formula  space group  theory  range-separation parameter of the model dielectric function [Å⁻¹]
PbC2O4  C2/c  a fit to the RPA's screening (on r2SCAN's bands)  1.34
rhombohedral ScLuN$_2$  R$\bar{3}$m  a fit to the RPA's screening (on r2SCAN's bands)  1.47
monoclinic In$_4$Sb$_2$S$_9$  P2$_1$/m  a fit to the RPA's screening (on r2SCAN's bands)  1.24
rhombohedral YLiS$_2$  R$\bar{3}$m  a fit to the RPA's screening (on r2SCAN's bands)  1.27
monoclinic In$_2$Ag$_2$Se$_3$S  C2  a fit to the RPA's screening (on r2SCAN's bands)  1.19
monoclinic HgCu$_2$SiTe$_2$Se$_2$  C2  a fit to the RPA's screening (on r2SCAN's bands)  1.19
monoclinic bismuth tetroxide (BiO$_2$)  C2/c  a fit to the RPA's screening (on r2SCAN's bands)  1.33
Er2ZnS4  Pnma  a fit to the RPA's screening (on r2SCAN's bands)  1.25
tetragonal TiSrN$_2$  P4/nmm  a fit to the RPA's screening (on r2SCAN's bands)  1.38
rhombohedral BiTmO$_3$  R3c  a fit to the RPA's screening (on r2SCAN's bands)  1.33
monoclinic LuYO$_4$  Cm  a fit to the RPA's screening (on r2SCAN's bands)  1.48
hexagonal Zn$_3$YP$_3$  P6$_3$/mmc  a fit to the RPA's screening (on r2SCAN's bands)  1.27
orthorhombic VZn$_2$N$_3$  Cmc2$_1$  a fit to the RPA's screening (on r2SCAN's bands)  1.41
triclinic InSb$_2$Se  P$\bar{1}$  a fit to the RPA's screening (on r2SCAN's bands)  1.13
tetragonal InCuSiSe$_4$  I$\bar{4}$  a fit to the RPA's screening (on r2SCAN's bands)  1.20
orthorhombic VAgCs$_2$S$_4$  Fddd  a fit to the RPA's screening (on r2SCAN's bands)  1.19
CaGe4O9  C2  a fit to the RPA's screening (on r2SCAN's bands)  1.41
trigonal MgSb$_4$Te$_7$  P$\bar{3}$m1  a fit to the RPA's screening (on r2SCAN's bands)  1.15
tetragonal Zn$_5$TeSe$_4$  I$\bar{4}$m2  a fit to the RPA's screening (on r2SCAN's bands)  1.20
Zn5Se4S  R3m  a fit to the RPA's screening (on r2SCAN's bands)  1.23
monoclinic Ca$_2$Ge$_3$O$_8$  C2/m  a fit to the RPA's screening (on r2SCAN's bands)  1.44
trigonal Sn$_2$Bi$_2$Te$_5$  P$\bar{3}$m1  a fit to the RPA's screening (on r2SCAN's bands)  1.15
orthorhombic CdBa$_2$As$_2$  Ibam  a fit to the RPA's screening (on r2SCAN's bands)  1.17
orthorhombic Zn$_4$CdSe$_4$S  Imm2  a fit to the RPA's screening (on r2SCAN's bands)  1.22